First-principles data

| Compound | Functional | Remark | Rate per path of descending the step by a hop (25 °C) [s⁻¹] | Rate per path of descending the step by a hop (100 °C) [s⁻¹] | Rate per path of descending the step by a hop (250 °C) [s⁻¹] | Rate per path of descending the step by a hop (400 °C) [s⁻¹] |
|---|---|---|---|---|---|---|
| single Ir adatom at an Al-substituted A-type step of Ir(111), with every second edge atom replaced by Al | transition-state theory on PBEsol with r2SCAN+rVV10's prefactor | the same calculation in r2SCAN+rVV10 missed its lab check on barriers; the adatom is metastable, as it's lower once it enters or rearranges the surface; the added element's arrangement is assumed | 6.8e-06 | 0.024 | 270 | 49000 |
| individual Cu adatom at the Al(111) B-step with triangular microfacets | transition-state theory on PBEsol with r2SCAN+rVV10's prefactor | the same calculation in r2SCAN+rVV10 missed its lab check on barriers | 970000 | 1.9e+07 | 5.8e+08 | 3.8e+09 |
| a single Ru adatom at an A step (with a square microfacet), with Ag in every third site of its edge, of Ru(0001) | transition-state theory on PBEsol | the same calculation in r2SCAN+rVV10 missed its lab check on barriers; the adatom is metastable, as it's lower once it enters or rearranges the surface; the added element's arrangement is assumed | 7.2e-06 | 0.027 | 310 | 56000 |
| isolated Cu adatom at an Ge-alloyed B-type step edge on Cu(111) (Ge in alternate edge sites) | transition-state theory on r2SCAN+rVV10 | this method missed its lab check on barriers; the added element's arrangement is assumed | 90000 | 2.7e+06 | 1.4e+08 | 1.2e+09 |
| a single Cu adatom at a close-packed step of Mo(110) | transition-state theory on RPBE with r2SCAN+rVV10's prefactor | the same calculation in r2SCAN+rVV10 missed its lab check on barriers | 160000 | 3.8e+06 | 1.5e+08 | 1.1e+09 |
| isolated Rh adatom at an Co-alloyed B-type step edge on Rh(111) (Co in alternate edge sites) | transition-state theory on PBEsol | the same calculation in r2SCAN+rVV10 missed its lab check on barriers; the added element's arrangement is assumed | 2900 | 170000 | 1.8e+07 | 2.3e+08 |
| single Ir adatom at a close-packed step of fcc Co(100) | transition-state theory on r2SCAN+rVV10 with RPBE's prefactor | this method missed its lab check on barriers; the adatom is metastable, as it's lower once it enters or rearranges the surface | 2.1e-13 | 2.3e-08 | 0.012 | 18 |